When an H atom (neighbours Ga at 1.66 Å (which has 4 O), In at 2.31 Å (4 O); nearest O at 2.62 and 2.62 Å) at an O vacancy holding one H (charge +1; as H on metal; the missing O was bonded to 2 In and 1 Ga; nearest metals Ga at 1.9 Å, In at 2.3 Å, In at 2.6 Å, Zn at 2.8 Å and In at 3.1 Å) in InGaZnO4 (amorphous, quench rate = 270 K/ps) is calculated with LAK on r2SCAN geometries (remark: such values missed their lab check, which had only other elements; a learned potential made the glass), the quadrupole coupling C_Q of ²H is 0.058 MHz and the field-gradient asymmetry η is 0.15.
When an Rh atom inserted into amorphous Ru50Ta50 (largest-void insertion with ionic relaxation, mean of the per-site values) is calculated with RPBE on r2SCAN geometries (remark: not checked against measurements; a learned potential made the glass; other atoms move most in some hops), the solution energy at the easiest hop's saddle (against bulk Rh) is 0.77 eV.
We ran LDA on ZrO2:Fe (18.8 cat%) in the monoclinic P21/c phase with compensating V_O on 4.69% of sites (unstressed, disorder represented by a single Zr26Fe6O61 quasirandom cell) (remark: not checked against measurements; an electronic state is unsure) and found that its energy relative to the polar Pca21 phase is -54.4 meV per formula unit.
When the surface reaction cyclo[C(CH2CH3)CH2CH2CH2CH2CH](ads) → cyclo[C(CH2CH3)CH2CH2CH2CHCH](ads) + H(ads) on Ru(10-15) is calculated with harmonic transition-state theory on rev-vdW-DF2 (remark: this method missed its lab check on barriers), the log10 of the forward rate constant in s⁻¹ (200 °C) is 13.0, the log10 of the forward rate constant in s⁻¹ (300 °C) is 13.1, the log10 of the forward rate constant in s⁻¹ (400 °C) is 13.1, the log10 of the backward rate constant in s⁻¹ (300 °C, per site at unit coverages) is 6.5 and the log10 of the reaction probability per collision from the gas (300 °C) is 0.0.
We ran r2SCAN on HSE06 geometries on the N–H complex (N(O)–H(i)) in m-ZrO2 (charge +1, spin 1/2, on the O site with 3 Zr at a mean 2.09 Å, about C1 symmetry, nucleus: O with 4 Zr at 2.17 to 2.32 Å and 1 H at 2.31 Å, 2.79 Å from the atom with the most spin) (remark: this charge is never the stable one; in a test radical the isotropic part was over 25% off the all-electron value) and found that its isotropic ¹⁷O hyperfine coupling a is -2.82 MHz and its axial ¹⁷O hyperfine coupling b (A∥ = a + 2b) is -2.03 MHz.
When Hf0.5Zr0.5O2 in the polar orthorhombic (Pca2₁) phase with anion-site N (3.12%) and compensating vacancies on 1.56% of the O sites (ε_biax = +2%, (001) film, one Hf16Zr16O61N2 SQS, monodomain, axes: 1 long, 3 along P (P = 0 in fluorite)) is calculated with LDA (remark: not checked against measurements), the elastic constant C11 is 330 GPa, the elastic constant C22 is 378 GPa, the elastic constant C33 is 364 GPa, the elastic constant C23 is 122 GPa, the elastic constant C13 is 104 GPa and the elastic constant C12 is 114 GPa.
We ran ωB97M-V/SMD//B3LYP-D4 with no outer waters on aqueous [Ga(C4H5NO2)(OH)(H2O)4]²⁺ (octahedral, singlet, ligand bound by 1 carbonyl O, protonated at amide N; ligand, in any protonation state: succinimidate) and found that its Wiberg bond order from Ga to the ligand's carbonyl O is 0.39, its Wiberg bond order from Ga to hydroxide is 0.64, its lowest Wiberg bond order from Ga to water is 0.36 and its highest Wiberg bond order from Ga to water is 0.37.
We ran PBE0-D3(BJ)//ωB97X-D3(BJ) on the gas-phase dissociative ionization e⁻ + SrF2 → SrF⁺ + F + 2 e⁻ (remark: not checked against measurements) and found that its thermochemical threshold energy at 0 K is 11.14 eV.
We ran harmonic transition-state theory on rev-vdW-DF2 on the reaction SiH2Cl* → SiHCl* + H* on Mo(110) (remark: this method missed its lab check on barriers) and found that its log10 of the forward rate constant in s⁻¹ (200 °C) is 11.6, its log10 of the forward rate constant in s⁻¹ (300 °C) is 11.8, its log10 of the forward rate constant in s⁻¹ (400 °C) is 12.0 and its log10 of the backward rate constant in s⁻¹ (300 °C, per site at unit coverages) is 8.3.
We ran ωB97M-V/SMD//B3LYP-D4 with no outer waters on [Hf(H3SiO4)2(OH)2(H2O)2](aq) (octahedral, singlet, ligand bound by 2 O, protonated at O ×6; ligand, in any protonation state: silicate) and found that its intrinsic atomic orbital charge on Hf is 1.72 e, its mean intrinsic atomic orbital charge per H3SiO4 ligand is -0.59 e, its mean intrinsic atomic orbital charge per water ligand is 0.20 e, its mean intrinsic atomic orbital charge per hydroxide ligand is -0.46 e and its intrinsic atomic orbital charge on the most positive H is 0.443 e.
When the gas-phase electron-impact dissociative ionization MoCl2I + e⁻ → I⁺ + MoCl2 + 2e⁻ is calculated with CCSD(T)//ωB97X-D3(BJ) (remark: not checked against measurements; includes a large, rough spin-orbit shift), the thermochemical threshold energy at 0 K is 12.86 eV.
When the reaction Ga* + 3 F* + 3 HI(g) → Ga vacancy + GaI3(g) + 3 HF(g) at a top Ga atom (originally bonded to 3 F and 2 O) on fluorinated β-Ga2O3(010), with 11.6 F per nm² (1.37 nm² cell) is calculated with rev-vdW-DF2//r2SCAN+rVV10 (remark: r2SCAN+rVV10 missed its lab check on which materials etch; the surface is metastable, as it has a lower form), the overall reaction energy per atom removed is 2.28 eV.
We ran PBEsol on wurtzite-structure AlN with an overall cation-site B fraction of 8.33% and the dopants placed only in every other basal plane (stress: 0, cell: Al44B4N48, polarization switching: homogeneous, path: via layered hexagonal) (remark: not checked against measurements) and found that its switching barrier is 236.3 meV per formula unit and its energy of the reversed state relative to the start, with the dopants left in place is 0.0 meV per formula unit.
When Si on the Hf site (Si(Hf)) in ordered Hf0.5Zr0.5O2 [P-1] (ordered alloy) is calculated with r2SCAN with HSE06 band edges (remark: the carriers may be the host's own; a charge may not be stable; the host's gap may be too narrow; the carriers probably lie mostly on the host's atoms), the transition level above valence band (+4/+3) is 0.40 eV, the transition level below conduction band (+4/+3) is 4.98 eV, the transition level above valence band (+3/+2) is 0.51 eV, the transition level below conduction band (+3/+2) is 4.87 eV, the transition level above valence band (+2/0) is 0.97 eV and the transition level below conduction band (+2/0) is 4.40 eV.
We ran r²SCAN on the 13 O atoms (those within 4 Å of the defect) at interstitial H (charge -1; as H on metal; nearest metals In at 1.8 Å, Zn at 2.2 Å, Zn at 2.9 Å, Zn at 2.9 Å and Ga at 3.1 Å) in a-InGaZnO (In:Ga:Zn = 1:3:2) (remark: not checked against measurements; a learned potential made the glass; usually not the lowest form at this charge; includes a lasting rearrangement of the glass; without the cell's charged background, about 0.2 eV higher per unit of positive charge) and found that its mean initial-state O 1s binding-energy shift (relative to the same atoms without the defect) is -0.07 eV.
When an ordered monolayer of the carboxylic acid C7H6O2 (R-COOH → RCOO* + ½ H2, R = phenyl) on bare (100)-oriented TiN surface is calculated with r2SCAN+rVV10 on rev-vdW-DF2 geometries (remark: this kind of calculation missed its lab check), the packing density with the lowest energy per molecule (out of 3.2, 3.74 and 4.48) is 4.48 molecules/nm².
We ran r2SCAN+rVV10//rev-vdW-DF2 on W(OH)F4(a) → WF4(a) + OH(a) on the tungsten (110) surface (remark: the same calculation in rev-vdW-DF2 missed its lab check) and found that its activation barrier from the adsorbed reactant is 0.11 eV.
We ran r2SCAN+rVV10 on the reaction PH3(g) → PH2* + H* (dissociative adsorption) at the two atoms of one dimer (bare Si and bare Si) on clean Si0.5Ge0.5(001)-2×1 (2.46 nm² cell) (remark: one random arrangement of the alloy) and found that its length of the new P-Si bond in the product is 2.27 Å and its length of the new H-Si bond in the product is 1.49 Å.
When the (11-20)-oriented 180° domain wall in CuBr with the wurtzite structure (armchair inversion domain boundary, -3% biaxial strain perpendicular to the c axis) is calculated with r²SCAN (remark: not checked against measurements), the change in polarization across the wall is 67.6 μC/cm².
When 4H-SiC (space group P6₃mc) in which B replaces 2.78% of the C atoms (1.3×10²¹ cm⁻³) (neutral dopants periodically arranged on quasi-cubic sites (4 Si neighbors, symmetry 3m), undoped lattice constants from r2SCAN, SOC omitted) is calculated with HSE06 on r2SCAN geometries (remark: not checked against measurements; another form is close in energy, and other methods may prefer it; its carriers are neither clearly free nor bound; the valence band edge is ill-defined), the calculated mean energy of the minority-spin impurity band in the gap (above the valence band edge) is 0.56 eV, the calculated bottom of the minority-spin impurity band in the gap (above the valence band edge) is 0.50 eV, the calculated top of the minority-spin impurity band in the gap (above the valence band edge) is 0.74 eV, the filling of the minority-spin impurity band in the gap is 25 %, the share on B of the minority-spin impurity band in the gap is 21 % and the share on B's neighbors of the minority-spin impurity band in the gap is 21 %.
When a free pair of neutral beryllium and strontium atoms (lowest-lying state found, measured from the free-atom dissociation limit) is calculated with scalar-relativistic r2SCAN (remark: not checked against measurements), the interaction energy (0.35 Å apart) is 959.8 eV, the interaction energy (0.4 Å apart) is 691.0 eV, the interaction energy (0.45 Å apart) is 505.6 eV, the interaction energy (0.5 Å apart) is 377.5 eV, the interaction energy (0.6 Å apart) is 224.5 eV and the interaction energy (0.7 Å apart) is 143.0 eV.
We ran r2SCAN on r2SCAN+rVV10 geometries on a Cl atom (in AlCl2; bonded to Al) of the adsorbed product of the step O-H* + AlCl3 → O-AlCl2* + HCl on (0001) face of wurtzite-structure ZnO after hydroxylation, carrying 5.6 OH bridges per nm² (surface coverage 0.92 nm⁻²) (remark: the slab has an unscreened polarization field; the product may have lower forms) and found that its Bader charge of Cl (ground state) is -0.83 e, its Bader charge of Cl (with the core hole, counting its charge) is 0.02 e and its adsorbate's gain of Bader electrons with the core hole (which overstates the charge transfer) is 0.16.
When the etch step (*O)(*Si)(*SiH)SiH + HCl(g) → (*Si)(*SiH)SiHCl + *OH (HCl breaking the Si-O back bond; O inserted in one of its back bonds) on H/Si(100)-(2×1) with H-Si-Si-H dimers (simulation box with 1.18 nm² in-plane area) is calculated with HSE06-D3(BJ)//r2SCAN+rVV10 (remark: r2SCAN+rVV10 missed its lab check on barriers), the activation barrier (from the adsorbed state) is 1.02 eV, the transition-state energy (relative to the separated reactants) is 0.68 eV, the reverse barrier is 0.22 eV and the overall barrier (largest rise from any state to a later one) is 1.02 eV.
When a W interstitial defect (W(i)) in monoclinic HfO2 (charge +1, spin 1/2, about C1 symmetry, nucleus: O with 3 Hf at 2.03 to 2.12 Å, 2.93 Å from the atom with the most spin) is calculated with HSE06, the principal ¹⁷O hyperfine value (smallest in size) is -17.0 MHz, the principal ¹⁷O hyperfine value (middle in size) is -17.1 MHz, the principal ¹⁷O hyperfine value (largest in size) is -29.1 MHz and the core-polarization part of the isotropic ¹⁷O hyperfine coupling is 2.89 MHz.
When gaseous CFClI (name: chlorofluoroiodomethyl radical) is calculated with PBE0-D3(BJ)//ωB97X-D3(BJ), the adiabatic ionization energy is 7.93 eV.
We ran optB88-vdW//rev-vdW-DF2 on ZnBr2 [I41/acd] (remark: on a k-mesh that can miss the band edges) and found that its calculated band gap is 3.01 eV.
When the gas-phase dissociative ionization e⁻ + S(OH)(OEt) → S(OEt) + OH⁺ + 2 e⁻ is calculated with r2SCAN-D4//ωB97X-D3(BJ) (remark: not checked against measurements), the thermochemical threshold energy at 0 K is 15.99 eV.
We ran B2GP-PLYP-D3(BJ)//ωB97X-D3(BJ) on the gas-phase dissociation C2H3F → CH2=CF + H (parent molecule: fluoroethylene) (remark: not checked against measurements) and found that its bond dissociation energy at 0 K is 4.73 eV.
When interstitial H (charge 0; as H on metal; nearest metals Zn at 1.6 Å, Zn at 1.7 Å, Zn at 2.8 Å, In at 2.9 Å and Zn at 3.4 Å) in indium zinc oxide (amorphous, 1 In per 3 Zn) is calculated with HSE06 on r2SCAN geometries (remark: not checked against measurements; a learned potential made the glass; the structure isn't a minimum in HSE06; this form is never the stable one in HSE06), the standard deviation of the whole ESR pattern from In, Ga and H hyperfine splittings is 11.1 mT, the standard deviation of the whole ESR pattern from In, Ga and H hyperfine splittings (without the nucleus that adds most) is 8.1 mT and the participation ratio of the spin (as a share of a cell of about 150 atoms) is 0.062.
We ran LAK on O vacancy (V_O) in an MIM stack of monoclinic HfO2(010) with TiN(001) electrodes, 7.5 more O atoms/nm² (site in the monoclinic-phase HfO2 film with 4 Hf bonds, 7.0 Å from the electrode's outermost plane at interface 2, 9.4×10¹³ cm⁻²) (remark: one site in one model; only metastable here) and found that its charge state at the electrode's Fermi level is 0.00 e and its number of Bader electrons that the electrode gains from the defect is 0.02.
We ran harmonic transition-state theory on r2SCAN+rVV10//rev-vdW-DF2 on SiF2CH3* → SiFCH3* + F* on Ni/Si-terminated NiSi(111) (remark: the same calculation in rev-vdW-DF2 missed its lab check on barriers) and found that its log10 of the forward rate constant in s⁻¹ (200 °C) is 6.2, its log10 of the forward rate constant in s⁻¹ (300 °C) is 7.3, its log10 of the forward rate constant in s⁻¹ (400 °C) is 8.0 and its log10 of the backward rate constant in s⁻¹ (300 °C, per site at unit coverages) is 3.9.
When the aqueous conversion of [Sr(HPO4)(H2O)7] (square antiprismatic, singlet, ligand bound by 1 phosphoryl O, protonated at phosphoryl O) to [Sr(HPO4)(H2O)6] (dodecahedral, singlet, ligand bound by 2 phosphoryl O, protonated at phosphoryl O) (balanced by liquid water; ligand, in any protonation state: phosphate) is calculated with PBE0-D3(BJ)/SMD//B3LYP-D4 with no outer waters (remark: not checked against measurements), the standard Gibbs energy change at 25 °C is 4.1 kJ/mol.